Simulation summary

r2SCAN, of the electrons alone, at long wavelengths run on BaH4O6 (space group C2/c) finished: refractive index = 1.728, birefringence = 0.102
PBEsol, quasi-harmonic to first order run on LaB2C2 (space group P4/mbm) finished: mean linear thermal expansion at 300 K by PBEsol = 5.2 10⁻⁶/K, mean linear thermal expansion from 300 to 1000 K by PBEsol = 6.5 10⁻⁶/K, mean Grüneisen parameter at 300 K by PBEsol = 1.13, thermal pressure coefficient at 300 K by PBEsol = 2.41 MPa/K